| Compound | Case | Theory | sum of Be atomic spin populations [electrons] | sum of C atomic spin populations [electrons] |
|---|---|---|---|---|
| diamond (C) | beryllium on a lattice site adjacent to beryllium on a lattice site (Be_{C}–Be_{C}), spin-1/2 center with charge +1, near-Cs symmetry | DD-PBE0 on HSE06 geometries | 0.09 | 0.91 |